First-principles data

| Compound | Symmetry | Case | Theory | Remark | Result |
|---|---|---|---|---|---|
| Al6CoGa2 | Immm, No. 71 | (001) surface, 12.5 Å slab | DFT (r2SCAN) | - | surface energy γ 0.98 J m⁻² |
| LaOs2B2 | Fddd | neutral La-on-Os antisite, 30-atom cell | SG4 | - | mean density of states in a window of roughly ±0.4 eV centred on E_F 0.341 states/eV per atom |
| AlCu5Ni6 | Immm, No. 71 | (001) surface, 10.7 Å slab | DFT (PBEsol) | - | surface energy γ 2.27 J m⁻² |
| AlCoIrMg | F-43m, No. 216 | (110) surface, 4.2 Å slab | DFT (PBEsol) | - | theoretical energy gap 0.00 eV |
| Bi3In4LaO12 | Pm, No. 6 | - | DFT (PBEsol) | - | E_mix (ref. LaInO3 and BiInO3, both Pnma) 1.579 meV per atom |
| GaHf6Sb2 | P-62m, No. 189 | - | optB88-vdW | - | mean density of states in a window of roughly ±0.4 eV centred on E_F 0.390 states/eV per atom |
| AuOY | P4/nmm, No. 129 | - | hybrid DFT (HSE06) | - | theoretical HOMO-LUMO energy gap ΔE_HL 0.070 eV |
| InIr2U2 | P4/mbm, No. 127 | - | HISS | - | net spin moment 0.85 μB per atom |
| potassium metatantalate (KTaO3) | Pm-3m, No. 221 | substitutional aluminum on the tantalum site, on 1 of 8 sublattice sites | DFT (PBEsol) | doubtful | substitution energy 5.26 eV |
| Ca2Ga2O5 | Ima2, No. 46 | substitutional cadmium on the calcium site, on 1 of 8 sublattice sites | r2SCAN+rVV10 | - | theoretical maximum gap around the Fermi energy 2.782 eV; theoretical HOMO-LUMO energy gap ΔE_HL 2.782 eV |
| rhombohedral indium(II) selenide | - | 2D sheet, number of layers: 1 | rev-vdW-DF2 | - | heat of formation -0.43 eV atom⁻¹ |
| Ca2Ni2Zn | Immm, No. 71 | neutral nickel vacancy, 40-site supercell | vdW-DF2 | - | mean density of states in a window of roughly ±0.4 eV centred on E_F 0.547 states/eV per atom |
| Pb4SSeTe2 | R-3m, No. 166 | neutral selenium vacancy, 32-site supercell | hybrid DFT (HSE06) | - | theoretical maximum gap around the Fermi energy 0.263 eV; theoretical HOMO-LUMO energy gap ΔE_HL 0.263 eV |
| Ni4RhSc | F-43m, No. 216 | neutral antisite scandium on the rhodium sublattice, 24-site supercell | hybrid DFT (HSE06) | - | mean density of states in a window of roughly ±0.4 eV centred on E_F 0.541 states/eV per atom; spin polarization P close to the Fermi level -52.25 %; total magnetization of the cell 8.451 μ_B; highest spin magnetic moment among all atomic sites 0.733 μ_B |
| Cd2HgSe2Te | P3m1, No. 156 | (11-20) surface, 6.6 Å slab | DFT (r2SCAN) | - | surface energy γ 0.28 J m⁻² |
| CoIn5Sc | P4/mmm, No. 123 | substitutional nickel on the cobalt site, on 1 of 4 sublattice sites | hybrid DFT (HSE06) | - | mean density of states in a window of roughly ±0.4 eV centred on E_F 0.325 states/eV per atom |
| AuBi4Pd | P2_1/c, No. 14 | (010) surface, 10.2 Å slab | vdW-DF2 | - | mean density of states in a window of roughly ±0.2 eV centred on E_F 0.457 states/eV per atom |
| HfS3Se3TiZr | R3, No. 146 | - | r2SCAN+D3(BJ) | - | reciprocal of the direction-averaged inverse hole effective mass 0.274 m₀; median ħω of optical transitions 2.737 eV; E_mix (ref. Zr2TiS3Se3 and Hf2TiS3Se3, both R3) 0.165 meV per atom |
| TaMoS4 | Pmma | sheet, 2 layers | PBEsol+DMFT | - | maximum long-time d-shell magnetic moment in the paramagnetic phase 0.146 μ_B; maximum short-time (τ = 0) d-shell moment 1.747 μ_B; mass enhancement m*/m 1.066 |
| Nb14PtV | P4/mmm, No. 123 | neutral niobium vacancy (site 3 of 5), 32-site supercell | DFT (r2SCAN) | - | mean density of states in a window of roughly ±0.4 eV centred on E_F 0.974 states/eV per atom |
| PbRb2Se4Sn2 | C2/m, No. 12 | - | rMS-RPBEl | doubtful: it includes the strain energy of another functional's geometry | heat of formation -0.68 eV atom⁻¹ |
| anti-ThCr2Si2-type BiLa2O2 | - | substitutional boron on the oxygen site, 25% B doping | DFT (r2SCAN) | - | mean density of states in a window of roughly ±0.4 eV centred on E_F 0.304 states/eV per atom |
| alpha-PbO2-type manganous fluoride | - | neutral hydrogen interstitial, 24-site supercell | DFT-LDA | - | total magnetization of the cell 1 μ_B; highest spin magnetic moment among all atomic sites 4.826 μ_B |
| FeHf4Pt | P4/mcc, No. 124 | (101) surface, 8.3 Å slab | BLYP | - | mean density of states in a window of roughly ±0.2 eV centred on E_F 1.097 states/eV per atom |
| HgS2SeZn2 | P3m1, No. 156 | (11-20) surface, 7.9 Å slab | hybrid DFT (HSE06) | - | theoretical minimum direct energy gap 2.431 eV |
| Cd5S3SeTe | Imm2, No. 44 | (100) surface, 4.3 Å slab | DFT (PBEsol) | - | theoretical energy gap 1.52 eV |
| NiS3SnTi | - | substitutional bismuth on the tin site in a sheet, on 1 of 6 sublattice sites | optB86b-vdW | doubtful: it includes the strain energy of another functional's geometry | substitution energy 0.48 eV |
| AgCuSr6 | P-31c, No. 163 | substitutional cadmium on the silver site, on 1 of 4 sublattice sites | optB88-vdW | - | mean density of states in a window of roughly ±0.4 eV centred on E_F 0.903 states/eV per atom |
| B3N2P | I-4m2, No. 119 | (100) surface, 5.5 Å slab | DFT (PBEsol) | - | workfunction 4.39 eV |
| MgZn2S2Te | Imm2 | Ca substituting for Mg, 1 in 5 | DD-RSH-CAM | - | theoretical maximum gap around the Fermi energy 2.383 eV; theoretical HOMO-LUMO energy gap ΔE_HL 2.383 eV |
| Y2Pd6P3 | P31m | S substituting for P, 1 in 9 | r2SCAN+D3(BJ)-ATM | - | mean density of states in a window of roughly ±0.4 eV centred on E_F 0.419 states/eV per atom |
| CSi6Sn3 | Imm2, No. 44 | - | PET-MAD-S 1.6 (machine-learned potential) | - | compression modulus 78 GPa |